Calculated properties

Crystal, Symmetry, System, Theory, Remark, Result
Al2B4N5As, "Cm, No. 8", -, PBEsol, -, "near-Fermi-level density of states (DOS, window half-width ≈ 0.4 eV) 0.049 states/eV per atom"
hP16-tungsten triboride, -, "C_B, 1 in 36", HSE06, -, "near-Fermi-level density of states (DOS, window half-width ≈ 0.4 eV) 0.089 states/eV per atom"
copper rhodium selenide Cu2RhSe4, "P2/m, No. 10", "neutral v_Se (next to 2 Cu, 1 Rh and 1 Se), 28-atom cell, from the pure elements", r²SCAN+D3(BJ), doubtful: it includes the strain energy of another functional's geometry, energy of formation 2.37 eV
Ti4VGe3, C2/c, "Mo substituting for V, 1 in 4", PBEsol, -, "near-Fermi-level density of states (DOS, window half-width ≈ 0.4 eV) 0.851 states/eV per atom"
intermetallic Ba2Ga3Sn5, "P-4m2, No. 115", "neutral v_Ba, 30-atom cell", GAM, -, "near-Fermi-level density of states (DOS, window half-width ≈ 0.4 eV) 0.471 states/eV per atom"
hafnium tantalum carbide HfTaC2, "R-3m, No. 166", "neutral v_Hf, 28-atom cell", rSCAN, -, "near-Fermi-level density of states (DOS, window half-width ≈ 0.4 eV) 0.185 states/eV per atom"
intermetallic HfTi5In6, "Immm, No. 71", "neutral v_In (next to 1 Hf, 4 In and 7 Ti), 36-atom cell", r²SCAN+SOC, -, "near-Fermi-level density of states (DOS, window half-width ≈ 0.4 eV) 0.803 states/eV per atom"
silver gold gallium selenide AgAuGa2Se4, "I-4, No. 82", "Na_Ag, 1 in 5", HSE12+SOC, -, computed maximum gap around the Fermi energy 1.168 eV; computed E_gap (HOMO-LUMO) 1.168 eV
intermetallic FeAl2, "Fd-3m, No. 227", "neutral v_Fe, 24-atom cell, Al-rich", LDA, doubtful: it includes the strain energy of another functional's geometry, energy of formation 0.72 eV
sodium chromium fluoride NaCrF6, "Fm-3m, No. 225", "Ca_Na, 1 in 4", v2-sregTM, -, spin polarization near the Fermi level 100 %; cell spin magnetic moment 5 Bohr magnetons; maximum spin magnetic moment on a single atom 1.295 Bohr magnetons
Ir6Zn5Ge, Cmmm, "(010) surface, 6.4 Å film", HSE06, -, computed band gap Eg 0.00 eV
Bi2AsTe, "R-3m, No. 166", "(10-10) surface, 3.9 Å film", PBEsol, doubtful, electron work function 4.66 eV
Al2Ga5As4Sb3, "P1, No. 1", "neutral Sb_Al (next to 3 As and 1 Sb), 42-atom cell, from the pure elements", PBEsol, -, energy of formation 1.95 eV
Ba2ZnSi3, Fmmm, "neutral Si vacancy (site 2 of 2), 24-atom cell", OFR2, -, "near-Fermi-level density of states (DOS, window half-width ≈ 0.4 eV) 0.470 states/eV per atom"
intermetallic Ti2Pt9In, "P4/mmm, No. 123", -, optB88-vdW, -, "near-Fermi-level density of states (DOS, window half-width ≈ 0.4 eV) 0.431 states/eV per atom"
Zn2SrK2SeS3, "Cm, No. 8", -, r2SCAN, -, ΔH_mix relative to K2SrZn2S4 (C2/m) and K2SrZn2Se4 (C2/m) -3.203 meV per atom
TlBa2PCl2, "P-6m2, No. 187", "(11-20) surface, 8.9 Å film", LDA, -, electron affinity χ 2.73 eV
intermetallic Mg2Au2Ag, "P4/mbm, No. 127", "(100) surface, 11.2 Å film", r²SCAN+SOC, -, "near-Fermi-level density of states (DOS, window half-width ≈ 0.2 eV) 0.362 states/eV per atom"
intermetallic Sr2Ni3, "P-3m1, No. 164", "(10-10) surface, 14.0 Å film", r²SCAN+rVV10, -, electron work function 2.90 eV
Pb7S2Se2Te3, "P-1, No. 2", "(100) surface, 8.9 Å film", r²SCAN+rVV10, -, electron affinity χ 4.09 eV
manganese nickel sulfide Mn5NiS8, "I-4m2, No. 119", "Zn_Mn (4-fold site), 1 in 10", r2SCAN, doubtful, ΔE_sub 0.35 eV
Cs3IrO4, I4/mmm, "Ru substituting for Ir, 1 in 4", r2SCAN, -, cell spin magnetic moment 7 Bohr magnetons; maximum spin magnetic moment on a single atom 0.787 Bohr magnetons
MgPb5TeSe3S2, "I4mm, No. 107", -, PET-OMat-S (machine-learned potential), -, maximum zone-centre phonon frequency ω_max of the modelled cell 270.1 cm⁻¹
intermetallic La3Au2Ag3, "P31m, No. 157", -, PBEsol, -, "near-Fermi-level density of states (DOS, window half-width ≈ 0.4 eV) 0.740 states/eV per atom"